Simulation summary

Ba3Zr2S7 (Cmcm) was studied in r2SCAN+rVV10, where its density equals 4.26 g/cm³, its energy above competing phases equals 0 meV/atom and its cohesive energy equals 5.56 eV/atom.
HfCoGa (P-62m) (non-spin-polarized) was studied in r²SCAN, where its density equals 11.38 g/cm³, its cohesive energy equals 5.13 eV/atom and its states at Fermi level equals 0.664 per eV per atom.